Calculated properties

| Compound | Symmetry | Method | Remark | Result | measured |
|---|---|---|---|---|---|
| CuGaSe2, doped with 10^18.5 cm⁻³ Li, grown at 650 °C with anion share 1 and copper share 0.75 | - | VASP (PBEsol with hybrid band edges) | - | log10 hole carrier concentration (cm-3) 17.71; acceptor ionization energy E_A 0.0408 eV; log10 of the number of compensating elementary charges per cm³ 20.23; dopant chemical potential relative to saturation -0.608 eV | - |
| GdPt3 | P63/mmc | DFT (r2SCAN) | - | highest magnetic moment on any atom 7.01 Bohr magnetons; J_s 0.00 T; modulus of the electron spin polarization P(E_F) 2 %; energy advantage of parallel spin alignment over the best alternative arrangement -3 meV per magnetic atom | - |
| wurtzite magnesium telluride | - | hybrid DFT (HSE06) | - | calculated minimum vertical gap between the valence and conduction bands 3.37 eV | band gap = 3.49 eV (β, wurtzite, direct) |
| H1 Mg4 Pr4 | P4/mmm, tetragonal | DFT (r2SCAN) | 4f moments left out; the magnetic order is undecided | magnetization M 0.0 Bohr magnetons per atom | - |